Calculated properties

amorphous Al2O3 on amorphous InGaZnO4, O atom (bonded to 3 Al at 1.73 to 1.95 Å; 3.0 Å from the defect's centre; 3.1 Å into the amorphous Al2O3 from the interface) at an O vacancy with added Cl (charge +1; 2.1 Å into the amorphous Al2O3 from the interface) in a stack / HSE (remark: one small model of the interface; includes a wider rearrangement of the stack) / ground-state intrinsic atomic orbital (IAO) charge on the oxygen atom: -0.90 e